InVO4 in Cmcm | DD-r2SCANH | calculated smallest direct gap 5.897 eV